{"formula": "HCHO-adsorbed α-quartz SiO₂ (0001) surface, 9.7 geminal silanol groups/nm²", "case": "non-dissociative adsorption, θ = 0.70 nm⁻²", "xc": "r2SCAN+rVV10", "remark": "at best metastable, as a reacted form is lower in r2SCAN+rVV10", "net Bader charge of the adsorbate [e]": 0.01, "adsorption-induced vacuum level shift [eV]": -0.45}
{"formula": "CH2CHCHC adsorbed on Si-terminated NbSi2(10-12)", "xc": "rev-vdW-DF2", "net Bader charge of the adsorbate [e]": -2.05, "work function shift on adsorption at 1 adsorbate per 1.53 nm² [eV]": -0.31, "upper end of the adsorbate's harmonic vibrational spectrum [1/cm]": 3050}
{"formula": "RuCp2 adsorbed on Ru(10-15) precovered with 1.8 (Cp) per nm²", "case": "surface cell area 1.69 nm²", "xc": "rev-vdW-DF2", "net Bader charge of the adsorbate [e]": -0.37, "adsorbate-induced work function change [eV]": -0.41, "upper end of the adsorbate's harmonic vibrational spectrum [1/cm]": 3142}
{"formula": "N2O adsorbed on bare C54-TiSi2(001)", "case": "coverage 0.64 per nm², intact", "xc": "r2SCAN+rVV10", "remark": "the thin slab distorts; the surface is metastable, as it has a lower form; at best metastable, as a reacted form is lower in r2SCAN+rVV10", "net Bader charge of the adsorbate [e]": -2.56, "work function shift upon adsorption [eV]": 0.30}
{"formula": "SiH₃SiH₂ adsorbed on the Si-terminated (101̄1) surface of hexagonal MoSi₂", "xc": "rev-vdW-DF2", "remark": "a bond is so stretched that an adsorbate may be little more than its pieces; some starts fell apart, so it may be short-lived", "net Bader charge of the adsorbate [e]": -0.59, "work function shift on adsorption at 1 adsorbate per 1.07 nm² [eV]": -0.24, "upper end of the adsorbate's harmonic vibrational spectrum [1/cm]": 2118}
{"formula": "adsorbed CHCHCCC on Ni/Si-terminated NiSi(111)", "xc": "rev-vdW-DF2", "net Bader charge of the adsorbate [e]": -3.43, "work function shift on adsorption at 1 adsorbate per 1.16 nm² [eV]": -0.37, "upper end of the adsorbate's harmonic vibrational spectrum [1/cm]": 3041}
{"formula": "cyclic CCCHCHCHCH adsorbed on the Mo(111) surface", "xc": "rev-vdW-DF2", "net Bader charge of the adsorbate [e]": -1.58, "work function shift on adsorption at 1 adsorbate per 1.2 nm² [eV]": -0.34, "upper end of the adsorbate's harmonic vibrational spectrum [1/cm]": 3068}
{"formula": "atomic Sc adsorbed on Sc/Si-terminated ScSi(010) (axes c < a < b)", "xc": "rev-vdW-DF2", "remark": "the program warned about an electronic state", "net Bader charge of the adsorbate [e]": 0.19, "work function shift on adsorption at 1 adsorbate per 1.16 nm² [eV]": 0.12, "upper end of the adsorbate's harmonic vibrational spectrum [1/cm]": 201}
{"formula": "MoO₂Cl₂ on the bare aluminum (111) surface", "case": "non-dissociative adsorption, θ = 0.91 nm⁻²", "xc": "r2SCAN+rVV10", "remark": "partly dissociated, with a bond stretched by over 18%; at best metastable, as a reacted form is lower in r2SCAN+rVV10; some Bader basins are ill defined", "net Bader charge of the adsorbate [e]": -3.58}
{"formula": "P2 on Si-terminated Mo₃Si(110)", "xc": "rev-vdW-DF2", "remark": "a bond is so stretched that an adsorbate may be little more than its pieces", "net Bader charge of the adsorbate [e]": -1.27, "work function shift on adsorption at 1 adsorbate per 1.35 nm² [eV]": 0.22, "upper end of the adsorbate's harmonic vibrational spectrum [1/cm]": 327}
{"formula": "CO adsorbed on Al-terminated RuAl(100) precovered with 5.6 C per nm²", "case": "1.07 nm² cell", "xc": "rev-vdW-DF2", "remark": "the surface itself rearranges", "net Bader charge of the adsorbate [e]": -0.53, "adsorbate-induced work function change [eV]": 0.21, "upper end of the adsorbate's harmonic vibrational spectrum [1/cm]": 1862}
{"formula": "SiH₄ adsorption on fluorinated bixbyite Y₂O₃(111), bridging F coverage 3.1 nm⁻²", "case": "non-dissociative adsorption, θ = 0.52 nm⁻²", "xc": "r2SCAN+rVV10", "net Bader charge of the adsorbate [e]": 0.04, "adsorption-induced vacuum level shift [eV]": 0.41}
{"formula": "adsorbed Ti(HCl)(NH) on N/Ti-terminated TiN(100)", "xc": "rev-vdW-DF2", "net Bader charge of the adsorbate [e]": -0.04, "work function shift on adsorption at 1 adsorbate per 1.07 nm² [eV]": -0.15, "upper end of the adsorbate's harmonic vibrational spectrum [1/cm]": 3447}
{"formula": "dicobalt hexacarbonyl tert-butylacetylene adsorbed on bare W(110)", "case": "non-dissociative adsorption, θ = 0.67 nm⁻²", "xc": "r2SCAN+rVV10", "remark": "partly dissociated, with a bond stretched by over 18%", "net Bader charge of the adsorbate [e]": -4.98, "work function shift upon adsorption [eV]": -0.06}
{"formula": "Al(iPr-amd) adsorbed on Al-terminated θ-CuAl2(001)", "case": "iPr-amd: N,N'-diisopropylacetamidinate", "xc": "rev-vdW-DF2", "net Bader charge of the adsorbate [e]": -1.31, "work function shift on adsorption at 1 adsorbate per 1.83 nm² [eV]": -0.56, "upper end of the adsorbate's harmonic vibrational spectrum [1/cm]": 3023}
{"formula": "CH₂OH adsorbed on Ru/Si-terminated CsCl-type RuSi(110)", "xc": "rev-vdW-DF2", "net Bader charge of the adsorbate [e]": -0.22, "work function shift on adsorption at 1 adsorbate per 0.97 nm² [eV]": -0.54, "upper end of the adsorbate's harmonic vibrational spectrum [1/cm]": 3618}